PBEsol run on tetragonal VTaO4 [I-4m2, no. 119], Ti at the vanadium position, 1 out of 5 finished: energy of substitution = -2.0 eV
PBEsol run on mullite-type Bi2Fe4O9, N at the O position (site 3 of 4), 1 out of 18 (remark: not the ground state; doubtful: the moment doesn't fit the electron count, so bands are partly filled on this k-mesh) finished: density of states within about 0.4 eV of the Fermi energy = 0.536 states/eV per atom, spin polarisation of the electronic states near the Fermi level = -29.08 %, net magnetic moment of the simulation cell (spin only) = 14.75 μ_B, highest spin moment of any atom = 3.336 μ_B